Calculated properties

IrHfLiGe (space group F4̄3m)
functional: DFT-r2SCAN
minimum optical phonon frequency ω_min at the Γ point (imaginary modes negative): 161.3 1/cm
mean high-frequency relative permittivity: 15.49
mean long-wavelength refractive index: 3.935
linear birefringence (e-ray index minus o-ray index): 0.000